Calculated properties

| crystal | case | method | remark | net reaction energy to the desorbed, separated products [eV] |
|---|---|---|---|---|
| bare Mo(110) | reaction Br* + H* → HBr (ligand's removal by adsorbed hydrogen; following HBr → Br* + H*), 1.12 nm² cell | rev-vdW-DF2//r2SCAN+rVV10 | not checked against measurements | 3.06 |